Compound & Symmetry & Case & Method & Calculated smallest direct gap [eV] & measured \\
\hline
SrCaHfPbO$_6$ & F$\bar{4}$3m & - & revTPSS & 2.809 & - \\
ScGaO$_3$ & Pnma & - & HSE03 & 5.868 & - \\
ordered Hg$_{0.25}$Zn$_{0.75}$S & Pm & under 4.5 GPa pressure & GLLB-SC & 2.505 & - \\
aluminium tantalate & P$\bar{4}$2$_1$m & keeping the AlVO$_4$ lattice & HSE06 & 5.293 & - \\
YScGa$_2$N$_4$ & Cm & under 9 GPa pressure & HSE06 & 2.595 & - \\
tetraindium triselenide & Pnnm & +3.6% (001) biaxial strain, out-of-plane dimension fixed & HSE03 & 0.404 & unstrained In4Se3 (Pnnm): band gap = 0.65 eV \\
ordered Cd$_{0.875}$Zn$_{0.125}$S & P3m1 & ε$_{biax}$ = +0.8% in the (11$\bar{2}$0) plane & HSE06@PBE & 2.111 & - \\
ordered Mg$_{0.75}$Zn$_{0.25}$O & P3m1 & - & GW (G0W0 from PBE) & 3.864 & - \\
TiSiC$_2$ & R3m & +1.6% [0001] uniaxial strain, lateral dimensions fixed & HSE06+D3(BJ) & 2.161 & - \\
Sc$_2$Se$_2$Te & - & sheet & PBEsol & 0.985 & - \\
tin(IV) nitride & I$\bar{4}$3d & - & r2SCAN & 0.655 & Sn3N4 (γ, spinel, Fd-3m): band gap = 1.6 eV (direct, approximate) \\
CuAlSiSe4 & I-4 & - & B3LYP & 3.148 & - \\